PBEsol on HSE06 geometries run on HfO2 in Pca21, Al on Hf's site next to Al on Hf's site, charge -1, spin 1/2, about C1 symmetry, nucleus: Hf with 7 O at 2.03 to 2.30 Å, 2.2 Å from the atom with the most spin (remark: this charge is never the stable one; the electron may be partly the host's own; the isotropic part lacks core polarization) finished: ¹⁷⁷Hf Fermi contact hyperfine interaction = -8.82 MHz, axial part (A∥ − A_iso)/2 of the ¹⁷⁷Hf hyperfine tensor = -0.24 MHz